{"formula": "the reactant complex of the gas-phase protolysis Sn(CH3O)2(CH3)2 + CH3OH → Sn(CH3O)3(CH3) + CH4", "case": "singlet", "xc": "r²SCAN-D4//ωB97X-D3(BJ)", "remark": "not checked against measurements", "enthalpy change from the free reactants at 298 K [kJ mol⁻¹]": -40.0}
{"formula": "the reactant complex of the gas-phase protolysis Cu(hfac)(cod) + HCl → Cu(cod)Cl + Hhfac", "case": "singlet; Hhfac: hexafluoroacetylacetone (enol), cod: 1,5-cyclooctadiene, hfac: hexafluoroacetylacetonate", "xc": "ωB97M-V//ωB97X-D3(BJ)", "remark": "not checked against measurements", "enthalpy change from the free reactants at 298 K [kJ mol⁻¹]": -29.2}
{"formula": "product complex of the gas-phase protolysis Mo(N(CH3)2)4 + CH3CH(CH3)OH → Mo(CH3CH(CH3)O)(N(CH3)2)3 + HN(CH3)2", "case": "spin singlet", "xc": "PW6B95-D3(BJ)//ωB97X-D3(BJ)", "remark": "not checked against measurements", "enthalpy change from the free reactants at 298 K [kJ mol⁻¹]": -60.1}
{"formula": "an intermediate of the gas-phase ligand exchange ZrF4 + SiH2Cl2 → ZrHF3 + SiHCl2F", "case": "singlet, with both the old and the new bonds", "xc": "r²SCAN-D4//ωB97X-D3(BJ)", "remark": "not checked against measurements", "enthalpy change from the free reactants at 298 K [kJ mol⁻¹]": 61.0}
{"formula": "an intermediate of the gas-phase ligand exchange Hf(N(CH3)2)4 + BCl3 → Hf(N(CH3)2)3Cl + BCl2N(CH3)2", "case": "singlet, with both the old and the new bonds", "xc": "ωB97M-V//ωB97X-D3(BJ)", "remark": "not checked against measurements", "enthalpy change from the free reactants at 298 K [kJ mol⁻¹]": -202.6}
{"formula": "gas-phase adduct of Ta(CH3)3Cl2 with HBr preceding protonolysis to Ta(CH3)3BrCl and HCl", "case": "spin singlet", "xc": "r²SCAN-D4//ωB97X-D3(BJ)", "remark": "not checked against measurements", "enthalpy change from the free reactants at 298 K [kJ mol⁻¹]": -9.7}
{"formula": "the product complex of the gas-phase protolysis Al(N(CH3)2)3 + HBr → Al(N(CH3)2)2Br + HN(CH3)2", "case": "singlet", "xc": "r²SCAN-D4//ωB97X-D3(BJ)", "remark": "not checked against measurements", "enthalpy change from the free reactants at 298 K [kJ mol⁻¹]": -207.1}
{"formula": "reactant complex of the gas-phase ligand exchange MoH2(EtCp)2 + AlH3 → MoH3(EtCp) + AlH2(EtCp)", "case": "spin singlet", "xc": "r²SCAN-D4//ωB97X-D3(BJ)", "remark": "not checked against measurements", "enthalpy change from the free reactants at 298 K [kJ mol⁻¹]": -104.9}
{"formula": "post-reaction complex of the gas-phase protolysis WH3Br2 + H2 → WH4Br + HBr", "case": "2S+1 = 2", "xc": "r²SCAN-D4//ωB97X-D3(BJ)", "remark": "not checked against measurements; strong spin-orbit coupling is left out", "enthalpy change from the free reactants at 298 K [kJ mol⁻¹]": 114.0}
{"formula": "the reactant complex of the gas-phase protolysis SiF2(OH)2 + H2O → SiF(OH)3 + HF", "case": "singlet", "xc": "PBE0-D3(BJ)//ωB97X-D3(BJ)", "remark": "not checked against measurements", "enthalpy change from the free reactants at 298 K [kJ mol⁻¹]": -31.6}
{"formula": "the reactant complex of the gas-phase silylation Co(acac)2 + SiHCl3 → Co(SiCl3)(acac) + Hacac", "case": "quartet; Hacac: acetylacetone (enol), acac: acetylacetonate", "xc": "r²SCAN-D4//ωB97X-D3(BJ)", "remark": "not checked against measurements", "enthalpy change from the free reactants at 298 K [kJ mol⁻¹]": -22.8}
{"formula": "the reactant complex of the gas-phase protolysis Ti(NH2)3Br + NH3 → Ti(NH2)4 + HBr", "case": "singlet", "xc": "PW6B95-D3(BJ)//ωB97X-D3(BJ)", "remark": "not checked against measurements", "enthalpy change from the free reactants at 298 K [kJ mol⁻¹]": -37.8}
{"formula": "encounter complex for gas-phase conversion of RuHF4 and AlH3 into RuH2F3 and AlH2F by ligand exchange", "case": "quartet PES", "xc": "ωB97M-V//ωB97X-D3(BJ) (ωB97X-V for some structures)", "remark": "not checked against measurements", "enthalpy change from the free reactants at 298 K [kJ mol⁻¹]": -180.2}
{"formula": "reactant-side minimum of the gas-phase protolysis Co(acetylacetonate)2 + (CH3)2NNH2 → Co(CH3N(CH3)NH)(acetylacetonate) + acetylacetone", "case": "quartet; Hacac: acetylacetone (enol), acac: acetylacetonate", "xc": "ωB97M-V//ωB97X-D3(BJ)", "remark": "not checked against measurements", "enthalpy change from the free reactants at 298 K [kJ mol⁻¹]": -61.0}
{"formula": "encounter complex for gas-phase conversion of InHCl2 and BH3 into InH2Cl and BH2Cl by ligand exchange", "case": "spin singlet", "xc": "r²SCAN-D4//ωB97X-D3(BJ)", "remark": "not checked against measurements", "enthalpy change from the free reactants at 298 K [kJ mol⁻¹]": -109.5}
{"formula": "reactant complex of the gas-phase protolysis MoO2(acac)2 + HCOOH → MoO2(HCOO)(acac) + Hacac", "case": "singlet; Hacac: acetylacetone (enol), acac: acetylacetonate", "xc": "ωB97M-V//ωB97X-D3(BJ)", "remark": "not checked against measurements", "enthalpy change from the free reactants at 298 K [kJ mol⁻¹]": -49.5}
{"formula": "reactant complex of the gas-phase ligand exchange Rh(hfac)(CO)2 + BH3 → RhH(CO)2 + BH2OC(CF3)(CHC(CF3)(O))", "case": "singlet; hfac: hexafluoroacetylacetonate", "xc": "ωB97M-V//ωB97X-D3(BJ)", "remark": "not checked against measurements", "enthalpy change from the free reactants at 298 K [kJ mol⁻¹]": -35.4}
{"formula": "intermediate in the gas-phase ligand-exchange reaction Sn(CH3)Cl + Al(CH3)3 → Sn(CH3)2 + Al(CH3)2Cl", "case": "on the singlet surface, new bonds made with the old ones still present", "xc": "PW6B95-D3(BJ)//ωB97X-D3(BJ)", "remark": "not checked against measurements", "enthalpy change from the free reactants at 298 K [kJ mol⁻¹]": -90.3}
{"formula": "pre-reactive complex for the silylation reaction CuI + Si2Cl6 → Cu(SiCl3) + SiCl3I in the gas phase", "case": "spin singlet", "xc": "r²SCAN-D4//ωB97X-D3(BJ)", "remark": "not checked against measurements", "enthalpy change from the free reactants at 298 K [kJ mol⁻¹]": -89.3}
{"formula": "the product complex of the gas-phase protolysis IrF6 + PH3 → Ir(PH2)F5 + HF", "case": "quartet", "xc": "ωB97M-V//ωB97X-D3(BJ)", "remark": "not checked against measurements; strong spin-orbit coupling is left out", "enthalpy change from the free reactants at 298 K [kJ mol⁻¹]": -130.5}
{"formula": "the product complex of the gas-phase ligand exchange Ti(CH3)2I2 + Al(CH3)3 → Ti(CH3)3I + Al(CH3)2I", "case": "singlet", "xc": "ωB97M-V//ωB97X-D3(BJ)", "remark": "not checked against measurements", "enthalpy change from the free reactants at 298 K [kJ mol⁻¹]": -49.3}
{"formula": "post-reactive complex for NbI5 + Al(C2H5)3 → Nb(C2H5)I4 + Al(C2H5)2I (ligand exchange, gas phase)", "case": "spin singlet", "xc": "PBE0-D3(BJ)//ωB97X-D3(BJ)", "remark": "not checked against measurements", "enthalpy change from the free reactants at 298 K [kJ mol⁻¹]": -121.0}
{"formula": "gas-phase adduct of Ti(OH)3F with H2O preceding protonolysis to Ti(OH)4 and HF", "case": "spin singlet", "xc": "ωB97M-V//ωB97X-D3(BJ)", "remark": "not checked against measurements", "enthalpy change from the free reactants at 298 K [kJ mol⁻¹]": -36.4}
{"formula": "an intermediate of the gas-phase ligand exchange Ru(CH2CHCH2)2(cod) + BH3 → RuH(CH2CHCH2)(cod) + BH2CH2CHCH2", "case": "singlet, with both the old and the new bonds; cod: 1,5-cyclooctadiene", "xc": "PW6B95-D3(BJ)//ωB97X-D3(BJ)", "remark": "not checked against measurements", "enthalpy change from the free reactants at 298 K [kJ mol⁻¹]": -86.1}